DFT results

PET-OMat-S (machine-learned potential) gives a neutral native Se interstitial (Se$_\text{i}$) in triclinic LiH$_{3}$Se$_{2}$O$_{6}$ (#1) (72-atom supercell, elemental reference states) a ΔE$_{f}$ of 2.2 eV.